DFT results

HSE06 on r2SCAN geometries run on low-density a-InGaZnO4 (ρ = 5.24 g/cm³), H atom (neighbours In at 1.92 Å (which has 5 O), In at 2.17 Å (5 O); nearest O at 2.53 and 2.60 Å) at an O vacancy holding two H (charge 0; as two H on metals; the missing O was bonded to 2 In and 2 Zn; nearest metals Zn at 2.1 Å, In at 2.2 Å, Zn at 2.6 Å, In at 3.2 Å and Ga at 3.4 Å) (remark: such values missed their lab check, which had only other elements; a learned potential made the glass; includes a lasting rearrangement of the glass) finished: quadrupolar coupling C_Q(²H) = 0.033 MHz, electric field gradient asymmetry parameter = 0.58